* titanium tantalum silicide TiTaSi4 [No. 22], pressurized to 8 GPa: WC N(E) within ~0.2 eV of E_F 0.249 states/eV per atom
* lead hafnium zirconium oxide Pb2HfZrO6 [No. 123]: LDA (remark: doubtful: it includes the strain energy of another functional's geometry) ΔH_f -2.90 eV/atom
* Na3SbS4 [I-43m]: HSE06@PBE calculated lowest direct bandgap 3.131 eV
* ScGe2SbSe5 [No. 156]: PBE0 calculated lowest direct bandgap 1.622 eV
* Ga3AlAsSb3 [No. 160]: PET-MAD-S 1.6+D3(BJ) (machine-learned potential) G_H 32.59 GPa, Young's modulus E in the Hill approximation 82.10 GPa, C11 105.7 GPa, C12 36.17 GPa, C13 27.78 GPa, C33 117.1 GPa
* CdZn3S2Se2 [No. 156]: PBE volume per atom 23.2 Å^3/atom
* mercury indium sulfide Hg3In2S6 [No. 156]: rev-vdW-DF2 volumetric mass density 6.091 g cm⁻³, avg. NN distance r_NN 2.544 Å, a 4.114 Å, c-axis length 19.05 Å, Hg-site bond length averaged over the 4 nearest neighbours 2.567 Å
* hafnium zirconium oxide Hf3ZrO8 [No. 115], (100) biaxial strain, ε_∥ = +3%, ε_⊥ = 0: SevenNet-0 (machine-learned potential) E(ε) − E(0) 18.68 meV per atom, half-trace of the in-plane stress tensor (compression negative) 7.891 GPa
* Al2PAs [R3m], +1.2% biaxial strain in the (0001) plane: PBEsol lowest optical phonon frequency at Γ (imaginary shown as negative) 86.49 cm^-1, mean high-frequency relative permittivity 8.974
* manganese nickel indium antimonide Mn2Ni4InSb [No. 166], (0001) biaxial strain, ε = -0.5%: PBE perpendicular strain ε_⊥ along the (0001) normal 0.371 %
* Ti-Ta-Nb-Co compound Ti2TaNbCo8 [No. 160]: MACE-MPA-0 (machine-learned potential) C44 65.11 GPa, polycrystalline Poisson's ratio ν (Hill average) 0.346, polycrystalline longitudinal sound velocity 5.773 km/s, v_t (polycrystal) 2.804 km/s, Debye temperature from elastic constants 403.0 K
* niobium boride Nb2B [No. 164], constrained to the Nb2C lattice: PBEsol N(E) within ~0.2 eV of E_F 0.612 states/eV per atom, mean carrier speed at the Fermi energy 4.176 10⁵ m/s, unscreened plasma energy averaged over polarisation directions 4.868 eV, ω_p (basal plane) 5.348 eV, c-axis unscreened plasma energy 3.728 eV, ρ_0λ averaged over transport directions 9.743 10⁻¹⁶ Ω m²
* Ga6PAs2Sb3 [No. 6], +0.75% [001] uniaxial strain: PET-MAD-S 1.6 (machine-learned potential) E(ε) − E(0) 0.437 meV per atom, axial stress under uniaxial loading (tensile positive) 0.732 GPa
* ferroelectric lithium metaniobate, (10-10) biaxial strain, ε = -1%: PBEsol E(ε) − E(0) 1.864 meV per atom, half-trace of the in-plane stress tensor (compression negative) -2.543 GPa
* Ti-Co-Al compound TiCoAl2 [No. 123]: EAM (force field) G_H 41.92 GPa, Young's modulus E in the Hill approximation 111.5 GPa, C11 144.3 GPa, C12 102.1 GPa, C13 89.02 GPa, C33 139.5 GPa
* MnSnNP [No. 156], +1% [1-100] uniaxial strain: SCAN calculated energy gap 0.00 eV